DFT results

Compound & Space group & Case & Functional & Remark & E$_{f}$ [eV atom⁻¹] & measured \\
\hline
Al$_{2}$Ga$_{3}$N$_{3}$As$_{2}$ & C2 & - & PET-MAD-S 1.6 (machine-learned potential) & - & -0.6 & - \\
InBi$_{2}$Te$_{4}$ & R$\bar{3}$m & freestanding sheet, 1L & r²SCAN+D4 & - & -0.2 & - \\
Cs2AgBiI2Br4 & I4/mmm & - & MS2 & doubtful: it includes the strain energy of another functional's geometry & -1.2 & - \\
YbAgGe & P$\bar{6}$2m & - & TPSS & doubtful: it includes the strain energy of another functional's geometry & -0.5 & - \\
SnGe$_{3}$C & Cm & - & PET-OMAD-S (machine-learned potential) & - & 0.4 & - \\
Ba$_{3}$ZnNi$_{2}$O$_{6}$ & C2 & - & r2SCAN & - & -2.0 & - \\
Ba$_{2}$CaS$_{3}$ & Immm & - & PBEsol & - & -2.1 & - \\
RuCo$_{2}$Ni & P4/mmm & - & SevenNet-l3i5 (machine-learned potential) & - & 0.1 & - \\
Sn$_{4}$TeSe$_{3}$ & Pm$\bar{3}$m & - & SevenNet-l3i5 (machine-learned potential) & - & -0.4 & - \\
alpha-cristobalite GeO2 & P41212 & - & PBEsol & - & -1.7 & GeO2 (quartz type, P3121): formation enthalpy = -131.7 kcal/mol \\
YNbN$_{2}$O & Pmc2$_{1}$ & - & PBEsol & - & -1.9 & - \\
SrCo$_{2}$Sb$_{2}$ & I4/mmm & - & PET-OMat-S (machine-learned potential) & - & -0.4 & - \\
Ca$_{2}$AuGe$_{2}$ & C2/m & - & r2SCAN & - & -0.8 & - \\
Cu2Ni3Ge2 & R-3m & - & PBEsol & - & -0.2 & - \\
RaI$_{3}$Br & P1 & - & HSE06 & doubtful: it includes the strain energy of another functional's geometry & -1.3 & - \\
Hf4Ni7PdSn4 & P-43m & - & r²SCAN+rVV10 & - & -0.5 & - \\